First-principles data

Task: estimate the r²SCAN result for AgAuLaGe2 [I-4m2].
Answer: ΔE_f -0.59 eV per atom

Q: What does AM05 give for PdBaO3 [R-3] (remark: doubtful: it includes the strain energy of another functional's geometry)?
A: The ΔE_f is -1.22 eV per atom.

Q: What does optB88-vdW give for AlAuSeS [Pma2]?
A: The ΔE_f is -0.74 eV per atom.

Task: estimate the optB88-vdW result for AgPdZr4 [Cmmm].
Answer: ΔE_f -0.31 eV per atom

Task: estimate the DFT-LDA result for Sn4Sr [I4/mmm] (remark: doubtful: it includes the strain energy of another functional's geometry).
Answer: ΔE_f -0.27 eV per atom

Task: estimate the revTPSS result for ordered CdSe0.5Te0.5 [I-42d] (remark: doubtful: it includes the strain energy of another functional's geometry).
Answer: ΔE_f -0.45 eV per atom

Q: What does r²SCAN give for CuSiSbS [R3m]?
A: The ΔE_f is -0.21 eV per atom.

Task: estimate the r2SCAN-L result for Al2ZnCa [R-3m].
Answer: ΔE_f -0.20 eV per atom

Q: What does HSE give for Rh2CuAl5 [Pm] (remark: doubtful: it includes the strain energy of another functional's geometry)?
A: The ΔE_f is -0.68 eV per atom.

Task: estimate the SevenNet-0+D3(BJ) (machine-learned potential) result for GaAlBaB2O7 [R3].
Answer: ΔE_f -2.65 eV per atom

Task: estimate the DFT-LDA result for zinc diphosphide (ZnP2) [Pna2_1] (remark: doubtful: it includes the strain energy of another functional's geometry).
Answer: ΔE_f -0.24 eV per atom
When ZnP2 (phase not stated) is measured, the formation enthalpy is -101.7 kJ/mol, or -0.3513 eV/atom (298 K).

Task: estimate the r²SCAN result for YZrB4 [P6/mmm] (2 + 2 superlattice).
Answer: ΔE_f -0.86 eV per atom

Task: estimate the r²SCAN result for Hg3S2Se [Pmn2_1].
Answer: ΔE_f -0.23 eV per atom

Task: estimate the DFT-LDA result for In2SbAlAs4 [R3m] (remark: doubtful: it includes the strain energy of another functional's geometry).
Answer: ΔE_f -0.04 eV per atom

Q: What does HSE give for Ag2HgGaF6 [C2/m] (remark: doubtful: it relaxed to a cell whose proportions differ from the given one's by over 8%)?
A: The ΔE_f is -1.71 eV per atom.

Q: What does r²SCAN give for ordered Rb0.5Cs0.5CdAs [P-3m1]?
A: The ΔE_f is -0.53 eV per atom.

Task: estimate the GAM result for WGeSi [Fdd2].
Answer: ΔE_f -0.41 eV per atom

Task: estimate the r²SCAN result for IrCaSi3 [I4mm].
Answer: ΔE_f -0.66 eV per atom

Task: estimate the SCAN+rVV10 result for VTiN [P4/mmm].
Answer: ΔE_f -1.26 eV per atom

Q: What does GGA-PBEsol give for Pb3SrS4 [R-3m]?
A: The ΔE_f is -0.97 eV per atom.

Q: What does DFT-LDA give for Pt2Mg2Ca [I4/mmm]?
A: The ΔE_f is -0.77 eV per atom.

Q: What does r2SCAN+rVV10 give for ordered Ga1.5Al0.5NAs [R3m]?
A: The ΔE_f is -0.27 eV per atom.

Q: What does AM05 give for SnSi3CGe3 [P3m1] (remark: doubtful: it includes the strain energy of another functional's geometry)?
A: The ΔE_f is 0.23 eV per atom.

Q: What does PET-OMat-S (machine-learned potential) give for NiPdNbTa [P4mm]?
A: The ΔE_f is -0.26 eV per atom.